Calculations on a substitutional Ta dopant (TaTi) in fcc Ti (1 out of 27) with DFT-LDA yield a D(E) averaged from about 0.4 eV below to about 0.4 eV above EF of 1.712 states/eV per atom.

With r2SCAN meta-GGA, we obtain for a neutral N vacancy (VN) (site 1 of 6) in Al5N6Sc (Cm) (36-atom supercell) a total magnetization of the cell of 1 μ_B and a highest spin magnetic moment among all atomic sites of 0.242 μ_B.

With DFT (PBEsol), we obtain for Sn substituting for In in a sheet of BiInS3 (1 in 7) a length of lattice vector a of 3.891 Å, a vertical distance between the top and bottom atoms of 6.326 Å, an avg. dopant–NN distance (6 neighbors) of 2.731 Å and a relative change in area per atom of 0.150 %.

With DFT (PBE), we obtain for the (11-20) surface of InGaTe2 (R-3m) (6.3 Å film) (remark: doubtful: it includes the strain energy of another functional's geometry) a surface energy of 0.2 J/m^2.

With RPBE, we obtain for the (100) surface of rutile VO2 (P42/mnm) (9.1 Å film) a WF of 5.5 eV. As measured, VO2 (P21/c) has a work function of 4.81 eV.

Calculations on As3Ga2In (Imm2) with DFT (PBE) yield an E_form of -0.3 eV atom⁻¹.

Calculations on neutral vanadium on the Nb site in C2NbV (R-3m) (28-atom supercell) with DFT (PBE) yield a D(E) averaged from about 0.4 eV below to about 0.4 eV above EF of 0.489 states/eV per atom.

Calculations on the (110) surface of CrB4 (Immm) (7.3 Å film) with SevenNet-l3i5 (machine-learned potential) yield a surface energy of 2.4 J/m^2.

With PBE+D3, we obtain for Cd3SSe2TeZn (Cm) (remark: doubtful: it includes the strain energy of another functional's geometry) a mixing energy relative to Zn4TeSe2S and Cd4TeSe2S in the P-42m structure of 6.592 meV/atom.

With PBE+D3(BJ), we obtain for a sheet of BiSbSe3 (R3m) (3 layers) (remark: doubtful) an ionization potential of 5.3 eV.

Calculations on a neutral S vacancy (VS) (site 1 of 3) in ordered NbS1.5Se0.5 (P3m1) (24-atom supercell) with PBE+D3(BJ) yield an avg. 1NN radial relaxation around the defect (+ outward, − inward) of 0.151 Å and a max. displacement of host atoms of 0.388 Å.

With DFT (PBE), we obtain for Li5Al4 (P-3m1) (remark: without LO-TO splitting) a highest-frequency Γ mode without LO–TO splitting of 388 cm^-1.

With r2SCAN meta-GGA, we obtain for alpha-Hf a D(E) averaged from about 0.2 eV below to about 0.2 eV above EF of 0.646 states/eV per atom and an average electron speed at the Fermi level of 4.664 10⁵ m/s.

Calculations on Sr2HfZrO6 (I4/m) with DFT (PBEsol) yield a V/N of 14 Å³ per atom.

With r2SCAN meta-GGA, we obtain for the (11-20) surface of MgHg2S3 (P3m1) (8.2 Å film) a surface energy of 0.3 J/m^2.

Calculations on the (11-20) facet of ordered Ga0.5Al0.5N (R3m) (6.3-Å-thick slab) with PBE0@PBE yield an EA of 3.1 eV.

Calculations on CdLi2O4Si (C2221) with DFT-LDA (remark: doubtful: it includes the strain energy of another functional's geometry) yield an E_form of -2.4 eV atom⁻¹.

Calculations on the (100) surface of BaAl4 (I4/mmm) (6.9 Å film) with DFT (PBEsol) (remark: doubtful) yield a D(E) averaged from about 0.2 eV below to about 0.2 eV above EF of 0.639 states/eV per atom.

With DFT (PBE), we obtain for the neutral O interstitial (O_i) in CGeSi2 (P3m1) (32-atom supercell) a D(E) averaged from about 0.4 eV below to about 0.4 eV above EF of 0.135 states/eV per atom.

Calculations on a (001) film of NiSi (about 11 Å thick, with Ge for the outermost Si) with DFT (PBE) yield a mean nearest-neighbour (NN) spacing of 2.294 Å, a vertical distance between the top and bottom atoms of 10.54 Å and a first-neighbor distance from a substitutional site to the film's host atoms of 2.396 Å.

With SevenNet-0 (machine-learned potential), we obtain for B3Co2Hf3Ru (Amm2) a bulk modulus of 211 GPa.

With SevenNet-0 (machine-learned potential), we obtain for the neutral O interstitial (O_i) in AlB2-type B2Ta (P6/mmm) (24-atom supercell, B-rich conditions) a ΔEf of 1.7 eV.

Calculations on a sheet of BiSbSeTe2 (C2/m) (2 layers) with DFT-LDA yield an ionization potential of 5.2 eV.

With HSE06@PBE, we obtain for a (001) film of ZrSiO4 (about 13 Å thick, with Se for the outermost O) an ionization potential of 5.0 eV.

Calculations on ordered Ga0.5Al0.5P (Pmn21) with DFT (PBEsol) yield a static εr of 12.

Calculations on the (1 0 1) facet of CuAl2-type RhZr2 (8.4-Å-thick slab) with r2SCAN+SOC yield a WF of 3.7 eV.

Calculations on neutral Ta on the Fe site (TaFe) in FeSbTa (I-4m2) (biaxially strained by -0.5% in the (001) plane (ordered-cell indices), supercell of 24 atoms, chemical potentials of the pure elements) with TPSS (remark: doubtful: it includes the strain energy of another functional's geometry) yield a ΔEf of 5.8 eV.

Calculations on the (1 1 0) facet of chalcopyrite AgGaSe2 (I-42d) (4.2-Å-thick slab) with DFT (PBEsol) yield a mean nearest-neighbour (NN) spacing of 2.405 Å, a distance between the top and bottom atomic planes of the slab of 3.259 Å and a minimum interatomic distance of 2.365 Å.

With DFT-LDA, we obtain for neutral interstitial Hg (Hg_i) in ordered Cd0.2Hg0.8S (I-4m2) (30-atom supercell, referenced to the pure elements) (remark: doubtful: it includes the strain energy of another functional's geometry) a ΔEf of 1.8 eV.

Calculations on C2SiW (P3m1) with rev-vdW-DF2 yield a D(E) averaged from about 0.4 eV below to about 0.4 eV above EF of 0.386 states/eV per atom.

Calculations on a N-for-O substitution (NO) in FeO6RuSr2 (Fm-3m) (N doping level: 16.7%) with DFT (PBE) (remark: not the ground state; doubtful) yield a D(E) averaged from about 0.4 eV below to about 0.4 eV above EF of 0.454 states/eV per atom and a total magnetization of the cell of 3.024 μ_B.

Calculations on HfO8Ta3 (Pmmm) with MACE-MPA-0 (machine-learned potential) yield an E_form of -2.9 eV atom⁻¹.